fluorinated α-Al2O3(0001), with 10.2 F per nm², ligand transfer F* + SiCl4 → Cl* + SiFCl3, which hands Cl to a top Al atom (originally bonded to 2 O and 2 F; already with 1 Cl in place of as many F), 1.37 nm² cell | ωB97M-V//r²SCAN+rVV10 (remark: not checked against measurements; other bonds change too; the product has a lower form; the starting surface has a lower form) | reaction energy ΔE = E(separated products) − E(separated reactants): 2.08 eV | energy to desorb the gaseous product: 1.77 eV
fivefold site of ScF3(100), ligand transfer F* + HBr → Br* + HF, which hands Br to a top Sc atom (originally bonded to 5 F), 1.62 nm² cell | r²SCAN+rVV10 (remark: not checked against measurements) | reaction energy ΔE = E(separated products) − E(separated reactants): -0.04 eV | energy of the adsorbed product state with respect to the separated reactants: -0.47 eV | energy to desorb the gaseous product: 0.43 eV
reaction WH2Cp2* + O* → WH2(Cp)* + cyclo[CH(O)CHCHCHCH]* on W(110) | optB88-vdW//rev-vdW-DF2 (remark: this method puts whole depositions too far uphill; an adsorbate's ring lies on the surface, and has nearly left its metal) | reaction energy with each species adsorbed separately: 1.19 eV
reaction SiH2Cl2* → SiHCl2* + H* on Ni-terminated δ-Ni2Si(100) (axes b < a < c) precovered with 5.7 Cl per nm², 1.05 nm² cell | rev-vdW-DF2 (remark: not checked against measurements; the layer rearranges into a higher form than its reference, and a lower one may exist) | reaction energy with each species adsorbed separately: -0.19 eV
amorphous phase of Zn2SiO4, reaction Si-O + H2 → Si-H + H-O of one molecule with one Si-O bond, lowest found in a search over such bonds | PBE0-D3(BJ) on r²SCAN+rVV10 geometries (remark: the same calculation in r2SCAN+rVV10 missed its lab check on reaction energies; a learned potential made the glass; the search is unsure in glasses with a metal; reducing the cations instead may be far more favourable) | ΔEr with respect to the isolated gas molecule and the empty glass host (exothermic if < 0): 0.16 eV
H2* ⟶ 2 H* on Mo5Si3(110) with Si termination | rev-vdW-DF2 (remark: not checked against measurements) | reaction energy with each species adsorbed separately: -1.01 eV
H/Si(100)-(2×1) with H-Si-Si-H dimers, etch step (*Si)2(*SiH)SiH + H(g) → (*Si)(*SiH)SiH2 + *Si• (H• breaking the Si-Si back bond; biaxially strained by -2%), 1.14 nm² cell | r²SCAN+rVV10 (remark: not checked against measurements) | energy change on forming the product from the separated reactants: -0.97 eV
Ge(111), with one H on each top Ge atom, etch step (*Ge)SiI3 → *GeI + SiI2(g) (SiI2 leaving), 1.25 nm² cell | RPBE//r²SCAN+rVV10 (remark: r2SCAN+rVV10 missed its lab check on desorption) | reaction energy to separated products: 0.67 eV | E_des of the gaseous product: -0.06 eV
surface reaction SiHN(CH3)2_ads → SiN(CH3)2_ads + H_ads on CoSi2(110), Co/Si termination | optB88-vdW//rev-vdW-DF2 (remark: not checked against measurements) | reaction energy with each species adsorbed separately: -0.20 eV
the reaction Ti(CH2)(CH3)Cp2* → Ti(CH3)Cp2* + CH2* on Si-terminated C49-TiSi2(021) (axes a < c < b) | r²SCAN+rVV10//rev-vdW-DF2 (remark: this method puts whole depositions too far uphill) | reaction energy with each species adsorbed separately: 0.08 eV
surface reaction Hf(NH)I3_ads → Hf(NH)I2_ads + I_ads on HfN(100), Hf/N termination | optB88-vdW//rev-vdW-DF2 (remark: this method puts whole depositions too far uphill) | reaction energy with each species adsorbed separately: 0.49 eV
amorphous phase of InGaZnO4, reaction In-O + HF → In-F + H-O of one molecule with one In-O bond, at one 2.13 Å bond picked as typical, with the attacked In bonded to 6 O, and the leaving O to 1 Ga and 2 In at angles of 98° and 136° to the bond | r²SCAN on r²SCAN+rVV10 geometries (remark: the same calculation in r2SCAN+rVV10 missed its lab check on reaction energies; a learned potential made the glass; other bonds change too; the search is unsure in glasses with a metal; the molecule falls apart with no barrier; the attacked bond doesn't fully break) | ΔEr with respect to the isolated gas molecule and the empty glass host (exothermic if < 0): -0.52 eV
the reaction Ni(CH2CHCH2)2* → Ni(CH2CHCH2)* + CH2CHCH2* on Ni/Si-terminated NiSi(010) (axes b < a < c) | RPBE//rev-vdW-DF2 (remark: this method puts whole depositions too far uphill) | reaction energy with each species adsorbed separately: -1.15 eV
CH3OH* + Cl* → CH3O* + HCl* on Mo(110) (5.3 Cl/nm² precoverage), 1.12 nm² cell | optB88-vdW//rev-vdW-DF2 (remark: not checked against measurements; the layer rearranges into a higher form than its reference, and a lower one may exist; an adsorbed state may be short-lived) | reaction energy with each species adsorbed separately: 0.71 eV
a-SiO2 with 2.1 OSiMe3/nm² and 2.1 OH/nm², etch step (*O)3Si(OH) + HF(g) + NH3(g) → (*O)3SiF + H2O(g) + NH3(g) (HF replacing OH, with NH3 as the proton's relay), at the Si that starts bonded to O at 1.60, O at 1.61, O at 1.62 and O at 1.65 Å, whose 1.62 Å bond breaks, 1.45 nm² cell | rev-vdW-DF2//r²SCAN+rVV10 (remark: not checked against measurements; one patch of a glass that a learned potential made; one site of one small amorphous model) | reaction energy ΔEr (free reactants → free products): -0.10 eV | energy change on forming the adsorbed products from the separated reactants: -1.27 eV | ΔE_des for removal of both gas-phase products: 1.18 eV
amorphous SiOCN with 11 at.% H (Si40O40N18C10H14 model), reaction Si-C + H2S → Si-SH + H-C of one molecule with one Si-C bond, at one 1.98 Å bond picked for a low transition state and for a low product, with the attacked Si bonded to 2 O, 1 N and 1 C, and the leaving C to 2 H and 2 Si at angles of 97°, 109° and 140° to the bond | rev-vdW-DF2 on r²SCAN+rVV10 geometries (remark: the same calculation in r2SCAN+rVV10 missed its lab check on reaction energies; the glass is a bond-switching model; includes a lasting rearrangement of the glass) | ΔEr with respect to the isolated gas molecule and the empty glass host (exothermic if < 0): -2.02 eV
elementary step CH2C(O)O* + O* → CHC(O)O* + OH* on Ir(100) | optB88-vdW//rev-vdW-DF2 (remark: not checked against measurements) | reaction energy with each species adsorbed separately: -0.21 eV
amorphous phase of Y2Si2O7, reaction Si-O + NH3 → Si-NH2 + H-O of one molecule with one Si-O bond, at one 1.61 Å bond picked for a low transition state, with the attacked Si bonded to 4 O, and the leaving O to 1 Si and 2 Y at angles of 120° and 130° to the bond | r²SCAN+rVV10 (remark: this method missed its lab check on reaction energies; a learned potential made the glass; other bonds change too; the search is unsure in glasses with a metal; the attacked bond doesn't fully break) | ΔEr with respect to the isolated gas molecule and the empty glass host (exothermic if < 0): 0.33 eV
wurtzite ZnO(10-10), hydroxylated with 3.0 nm⁻² terminal OH, 3.0 nm⁻² bridging OH and 3.0 nm⁻² H2O, reaction O-H* + SiCl4 → O-SiCl3* + HCl (first ligand exchange), 1.34 nm² cell | ωB97M-V//r²SCAN+rVV10 (remark: not checked against measurements; a surface atom is also pulled from its site) | net reaction energy including product desorption, from separated reactants to separated products: 0.35 eV | desorption energy of the volatile product: 0.45 eV
the reaction cyclo[CCCHCHCHCH]* → CCHCHCHCHC* on Pt(111) | RPBE//rev-vdW-DF2 (remark: not checked against measurements) | reaction energy with each species adsorbed separately: -0.07 eV
surface reaction MoOCl3(a) → MoOCl2(a) + Cl(a) on the Si termination of Mo3Si(110) in the presence of 17.7 preadsorbed Si atoms per nm², 1.35 nm² cell | rev-vdW-DF2 (remark: this method puts whole depositions too far uphill; the surface itself rearranges; an adsorbed state may be short-lived; the search may have missed a lower arrangement of the layer) | reaction energy with each species adsorbed separately: -0.42 eV
clean Si(001)-2×1, strained by +1.5% in its plane, reaction Sn (adatom) + Si (top layer) → Sn (top layer) + Si (adatom) (an adatom's exchange into the top layer), 2.44 nm² cell | HSE06-D3(BJ)//r²SCAN+rVV10 (remark: not checked against measurements; its electronic state is in doubt) | energy change of the reaction: 0.19 eV
adsorbate-free InP(110), etch step (*Br)(*P)InBr2 → the surface without it + InBr3(g) (InBr3 leaving; once the site has reacted with 3 Br2), 1.47 nm² cell | rev-vdW-DF2//r²SCAN+rVV10 (remark: not checked against measurements) | reaction energy to the separated products: 1.31 eV | energy to desorb the gaseous product: 1.70 eV
reaction Si3H8* → SiH3SiHSiH3* + H* on Si-terminated IrSi(011) (axes b < a < c) precovered with 4.4 PF3 per nm², 1.57 nm² cell | RPBE//rev-vdW-DF2 (remark: not checked against measurements; an adsorbate has partly split) | reaction energy with each species adsorbed separately: 0.77 eV
CC(O)O(ads) → CO2(ads) + C(ads) on Rh(100) | rev-vdW-DF2 (remark: not checked against measurements) | reaction energy with each species adsorbed separately: -0.92 eV
the reaction Cu(Cp)* → Cu(cyclo[CCHCHCHCH])* + H* on Al/Cu-terminated θ-CuAl2(101) | rev-vdW-DF2 (remark: this method puts whole depositions too far uphill) | reaction energy with each species adsorbed separately: 0.53 eV
amorphous phase of HfSiO4, reaction Si-O + HBr → Si-Br + H-O of one molecule with one Si-O bond, at one 1.6 Å bond picked as typical, with the attacked Si bonded to 4 O, and the leaving O to 2 Si at an angle of 131° to the bond | r²SCAN+rVV10 (remark: this method missed its lab check on reaction energies; a learned potential made the glass; the search is unsure in glasses with a metal; the molecule splits at another bond first; the attacked bond doesn't fully break) | ΔEr with respect to the isolated gas molecule and the empty glass host (exothermic if < 0): 1.54 eV
cyclo[CH2CH2CH2CH2CH]* → cyclo[CH2CH2CH2CHCH]* + H* on the Al-terminated (100) surface of NiAl | rev-vdW-DF2 (remark: not checked against measurements) | reaction energy with each species adsorbed separately: -0.48 eV
amorphous WO3, reaction W-O + HBr → W-Br + H-O of one molecule with one W-O bond, lowest found in a search over such bonds | rev-vdW-DF2 on r²SCAN+rVV10 geometries (remark: the same calculation in r2SCAN+rVV10 missed its lab check on reaction energies; a learned potential made the glass; its cells are open ones, with large voids; the search is unsure in glasses with a metal) | ΔEr with respect to the isolated gas molecule and the empty glass host (exothermic if < 0): -1.19 eV
reaction Ru(Me-amd)2(CO)2* → Ru(Me-amd)2(CO)* + CO* on Ru(0001), Me-amd: N,N'-dimethylacetamidinate | optB88-vdW//rev-vdW-DF2 (remark: this method puts whole depositions too far uphill) | reaction energy with each species adsorbed separately: -0.28 eV
hydroxylated m-HfO2(001) with 7.6 bridging OH per nm², reaction O-H* + Zr(NMe2)4 → O-Zr(NMe2)3* + HNMe2 (first ligand exchange), 1.06 nm² cell | rev-vdW-DF2//r²SCAN+rVV10 (remark: not checked against measurements) | reaction energy after byproduct desorption, relative to the separated reactants: -2.02 eV | reaction energy from separated reactants to separated products at the most favorable site found: -2.47 eV | pre-desorption reaction energy E_rxn (vs. separated reactants): -2.49 eV | energy of desorption of the volatile reaction product: 0.47 eV
Co(CH2CHCH2)(CO)3(a) → Co(CO)3(a) + CH2CHCH2(a) on the cobalt (0001) surface | r²SCAN+rVV10//rev-vdW-DF2 (remark: this method puts whole depositions too far uphill; a ligand is bound by another atom than usual; its magnetic state may differ from rev-vdW-DF2's) | reaction energy with each species adsorbed separately: -0.93 eV